cubic double perovskite barium yttrium niobate, (001) in-plane biaxial strain of +0.8% by GGA-PBEsol → lowest zone-centre optic mode frequency (negative when imaginary) -101.2 cm⁻¹
C4H12Cl2PtS2 (P2_1/c), at 1.5 GPa by rMGGAC → theoretical Eg (direct) 3.368 eV
InSeS (P2_1/c) by TASK → harmonic mean of the directional hole effective masses 0.995 m₀
Fe5Al6 (Immm), +1% biaxial strain in the (010) plane by PBEsol+DMFT → largest local d moment surviving at long times in the paramagnet 1.587 μB, largest equal-time local magnetic moment of any d shell 2.111 μB, quasiparticle mass renormalisation 2.636